Simulation summary

Compound & Space group & System & Functional & Result \\
\hline
NiCo₄Ge₂ & R3̄m & under biaxial strain of +1.5% in the (0001) plane, other dimensions fixed & DFT (PBEsol) & mean distance to the nearest neighbour 2.354 Å; shortest distance from Co to its first shell of neighbours 2.325 Å; longest distance from Co to its first shell of neighbours 2.769 Å \\
LaTiPt2Ge2 & P-3m1 & - & LDA (VWN) & density of states within about 0.2 eV of the Fermi level 0.657 states/eV per atom \\
ZnRhF₆ & R3̄ & - & HSE06 hybrid DFT & largest spin moment on one atom 0.797 μB \\
PbBeZn₂S₄ & P3m1 & - & HSE06 hybrid DFT & mean electron effective mass 1.14 m_e \\
HfW4Si3C8 & P3m1 & - & r2SCAN meta-GGA & volume 12.3 Å³/atom \\
2H-niobium(IV) selenide & - & +3% uniaxial deformation along [11̄00] & MS-B86bl & density of states within about 0.2 eV of the Fermi level 0.929 states/eV per atom \\
Sc₄ZrO & C2/c & +3% uniaxial deformation along [100] & DFT (PBEsol) & volume 19.4 Å³/atom \\
HfPd₈ & I4/mmm & - & r2SCAN-L & density of states within about 0.2 eV of the Fermi level 0.909 states/eV per atom \\
SbNSe & P2₁/c & - & HSE06+D3(BJ) & computed band gap 1.50 eV \\
Pt₂Co₅Ni₃ & P3m1 & pressure: 10 GPa & r2SCAN meta-GGA & net magnetic moment 1.18 μB/atom \\
Rh₄Pd₅ & I4/mmm & - & PET-OMat-S (machine-learned potential) & bulk modulus 195 GPa \\
CuAgCdGeSe₂Te₂ & P1 & -1% uniaxial deformation along [010] & r2SCAN0 & computed smallest direct gap 1.475 eV \\